Computed values

PBE+D3 gives PbAlS2F (P4/mmm) (+6.75% shear strain between [001] and [100]) an energy relative to the unstrained cell of 13.77 meV/atom and a shear stress of 3.689 GPa.
rev-vdW-DF2 predicts that WNbSe2Te2 (P3m1, trigonal) (+1.6% biaxial strain in the (0001) plane, other dimensions held) has an energy relative to the unstrained cell of 5.820 meV/atom and a mean in-plane stress, positive in tension of 2.542 GPa.
SevenNet-l3i5 (machine-learned potential) gives NiAs-type CrTe (P63/mmc) (+1.2% biaxial strain in the (11-20) plane) an energy relative to the unstrained cell of 1.379 meV/atom and a mean in-plane stress, positive in tension of 0.784 GPa.
SevenNet-l3i5 (machine-learned potential) predicts that CdZnSSe (Pmm2) (+2% biaxial strain in the (010) plane, other dimensions held) has an energy relative to the unstrained cell of 7.369 meV/atom and a mean in-plane stress, positive in tension of 2.279 GPa.
DFT-PBEsol predicts that C-type lanthanum oxide (+0.8% biaxial strain in the (111) plane) has an energy relative to the unstrained cell of 1.343 meV/atom and a mean in-plane stress, positive in tension of 1.502 GPa.
GFN1-xTB (tight binding) predicts that CoNi3GeSi3 (Pm, monoclinic) (+2.25% shear strain between [100] and [010]) (remark: doubtful: it relaxed to a cell whose proportions differ from the given one's by over 8%) has an energy relative to the unstrained cell of 1.198 meV/atom and a shear stress of 1.286 GPa.
SevenNet-l3i5 (machine-learned potential) gives Mg3Zn2O5 (R-3m, rhombohedral) (+3% uniaxial strain along [0001]) an energy relative to the unstrained cell of 6.636 meV/atom and a uniaxial stress, positive in tension of 7.348 GPa.
Tersoff (force field) predicts that GeSi9 (I-4m2, tetragonal) (+1.6% uniaxial strain along [100], other dimensions held) has an energy relative to the unstrained cell of 2.819 meV/atom and a uniaxial stress, positive in tension of 2.764 GPa.
PET-OMat-S (machine-learned potential) predicts that hafnium titanate (HfTiO4) (P2_1, monoclinic) (+3% uniaxial strain along [001], other dimensions held) has an energy relative to the unstrained cell of 8.757 meV/atom and a uniaxial stress, positive in tension of 8.116 GPa.
MACE-MPA-0 (machine-learned potential) predicts that cubic LaAlO3 (Pm-3m) (-1.5% uniaxial strain along [110]) has an energy relative to the unstrained cell of 2.563 meV/atom and a uniaxial stress, positive in tension of -4.964 GPa.
revPBE gives CdHgSe2 (P-4m2, tetragonal) (+1% biaxial strain in the (001) plane) an energy relative to the unstrained cell of 0.654 meV/atom and a mean in-plane stress, positive in tension of 0.343 GPa.
PET-OMAD-S (machine-learned potential) predicts that C15 MgCu2 (-1.5% biaxial strain in the (111) plane) has an energy relative to the unstrained cell of 3.696 meV/atom and a mean in-plane stress, positive in tension of -2.928 GPa.
GFN1-xTB (tight binding) gives In3GaN4 (Cm, monoclinic) (-2.4% biaxial strain in the (001) plane) an energy relative to the unstrained cell of 7.121 meV/atom and a mean in-plane stress, positive in tension of -3.012 GPa.
DFT-PBEsol predicts that M'-type yttrium tantalate (-2.25% biaxial strain in the (001) plane, other dimensions held) (remark: doubtful) has an energy relative to the unstrained cell of 15.34 meV/atom.
GFN1-xTB (tight binding) predicts that In3Al2P5 (I-4m2, tetragonal) (-1% biaxial strain in the (001) plane) has an energy relative to the unstrained cell of 1.229 meV/atom and a mean in-plane stress, positive in tension of -0.814 GPa.
PET-MAD-S 1.6+D3(BJ) (machine-learned potential) gives In3NPAs (Imm2) (+6.75% shear strain between [010] and [001]) an energy relative to the unstrained cell of 14.17 meV/atom and a shear stress of 2.969 GPa.
rigid-ion Morse (force field) predicts that n = 2 Ruddlesden–Popper Sr3Ti2O7 (-1.6% uniaxial strain along [110]) has an energy relative to the unstrained cell of 2.304 meV/atom and a uniaxial stress, positive in tension of -3.564 GPa.
PET-OMAD-S (machine-learned potential) predicts that cubic perovskite cesium lead fluoride (+0.75% biaxial strain in the (001) plane) has an energy relative to the unstrained cell of 0.756 meV/atom and a mean in-plane stress, positive in tension of 0.713 GPa.
PET-OMAD-S (machine-learned potential) gives BaSrHf2O6 (P4/mmm, tetragonal) (+2% biaxial strain in the (001) plane) an energy relative to the unstrained cell of 12.54 meV/atom and a mean in-plane stress, positive in tension of 6.865 GPa.
GFN1-xTB (tight binding) predicts that SnGeSi (P3m1) (-2% uniaxial strain along [11-20]) has an energy relative to the unstrained cell of 2.219 meV/atom and a uniaxial stress, positive in tension of -1.313 GPa.
EAM (force field) predicts that Fe5Co4Ni (Cmmm, orthorhombic) (+0.8% biaxial strain in the (001) plane) has an energy relative to the unstrained cell of 0.509 meV/atom and a mean in-plane stress, positive in tension of 0.899 GPa.
SevenNet-0 (machine-learned potential) gives MgZnSiO4 (Imma) (+2.4% uniaxial strain along [001]) an energy relative to the unstrained cell of 3.131 meV/atom and a uniaxial stress, positive in tension of 4.171 GPa.
SevenNet-l3i5 (machine-learned potential) gives Si (I-43m) (+2.4% uniaxial strain along [001]) an energy relative to the unstrained cell of 3.758 meV/atom and a uniaxial stress, positive in tension of 2.243 GPa.
PBE+D3(BJ) predicts that cinnabar-phase cadmium telluride (+1.5% biaxial strain in the (0001) plane) has an energy relative to the unstrained cell of 1.691 meV/atom and a mean in-plane stress, positive in tension of 0.609 GPa.
DFT (LDA) gives Hg2SSe (Cm, monoclinic) (+0.8% biaxial strain in the (010) plane) an energy relative to the unstrained cell of 0.786 meV/atom and a mean in-plane stress, positive in tension of 0.607 GPa.
DFT-PBEsol gives FePdAs2Se2 (P2_1, monoclinic) (+4.5% shear strain between [100] and [010]) an energy relative to the unstrained cell of 7.303 meV/atom and a shear stress of 3.105 GPa.
DFT-PBEsol gives Hf3Zr2O10 (I4/mmm, tetragonal) (-1.5% biaxial strain in the (001) plane) an energy relative to the unstrained cell of 10.37 meV/atom and a mean in-plane stress, positive in tension of -10.19 GPa.
MACE-MPA-0 (machine-learned potential) gives TmAgGe (P-62m, hexagonal) (-4.5% biaxial strain in the (0001) plane) an energy relative to the unstrained cell of 40.93 meV/atom and a mean in-plane stress, positive in tension of -7.618 GPa.
GFN1-xTB (tight binding) gives Si2GeSn (P-4m2, tetragonal) (+2.4% biaxial strain in the (001) plane, other dimensions held) an energy relative to the unstrained cell of 13.62 meV/atom and a mean in-plane stress, positive in tension of 3.409 GPa.
DFT-PBE predicts that ZrGeSi4N8 (Pm) (+2% uniaxial strain along [001]) has an energy relative to the unstrained cell of 2.700 meV/atom and a uniaxial stress, positive in tension of 3.695 GPa.
SevenNet-l3i5 (machine-learned potential) predicts that Mn2AuZn (P4/mmm, tetragonal) (+2% uniaxial strain along [110]) (remark: doubtful: it relaxed to a cell whose proportions differ from the given one's by over 8%) has an energy relative to the unstrained cell of 1.948 meV/atom and a uniaxial stress, positive in tension of 2.008 GPa.
SevenNet-0 (machine-learned potential) gives ScInAl2O6 (P-3m1, trigonal) (+2% uniaxial strain along [11-20], other dimensions held) an energy relative to the unstrained cell of 3.678 meV/atom and a uniaxial stress, positive in tension of 5.303 GPa.